InSb3Te6 (R-3m, rhombohedral) (temperature: 300) was studied in a constant relaxation time in r2SCAN with spin-orbit coupling, where its Seebeck coefficient α (no doping, 300 K) equals 39 uV/K.